First-principles data

At the N12-SX level, fcc Ar (Fm-3m) shows a calculated E_gap of 10.1 eV. Measurements on Ar (Fm-3m) find a band gap of 14.19 eV (fcc). At the HSE06 hybrid DFT level, alpha-MnMoO4-type CrVO4 (C2/m) shows a calculated E_gap of 3.3 eV. Experimentally, CrVO4 (phase II) has a band gap of 2.6 eV. According to r2SCAN meta-GGA, AlGa3In2As6 (#5) (C2-type order, 36% pairs of dissimilar atoms) has a density ρ of 5.160 g/cm³, an average nearest-neighbor distance of 2.491 Å, an a of 11.62 Å, a b lattice parameter of 11.64 Å, a c of 9.177 Å and a lattice angle β of the conventional cell of 108.5 °. At the r2SCAN meta-GGA level, LaAu2SbAs (P4/nmm) (on the lattice of LaPd2SbAs) (remark: doubtful) shows an electronic DOS in a window of about ±0.2 eV centered on the Fermi energy of 0.227 states/eV per atom. According to HSE12s, Co2PdPtMn8 (C2/m) (on the lattice of Co2PdPtNi8) has an electronic DOS in a window of about ±0.4 eV centered on the Fermi energy of 0.442 states/eV per atom, a spin polarization near EF of -55.86 % and a largest single-site spin moment (m_max) of 3.870 μ_B. At the DFT (PBEsol) level, ScAg2SbS4 (P2/m) shows a bulk elastic modulus of 81 GPa. According to DFT (PBEsol), Pt4ErSr2Si3 (#115) has a formation energy from the elements of -0.9 eV/atom. At the MACE-MPA-0 (machine-learned potential) level, Co16FeMn (#12) shows a minimum optical phonon frequency ω_min at the Γ point (imaginary modes negative) of 107.6 cm^-1. At the TPSS level, ReWZr2S8 (#25) shows an electronic DOS in a window of about ±0.4 eV centered on the Fermi energy of 0.407 states/eV per atom. According to PET-OMat-S+D3(BJ) (machine-learned potential), C2H3P (#36) (remark: doubtful: it relaxed to a cell whose proportions differ from the given one's by over 8%) has a mean atomic volume of 13 A^3/atom. At the PBEsol+DMFT level, HgMoIr2 (P4/mmm) shows a calculated E_gap of 0.0 eV. At the r2SCAN meta-GGA level, Zr2Au4Cd3 (P-3m1) shows a bulk elastic modulus of 120 GPa.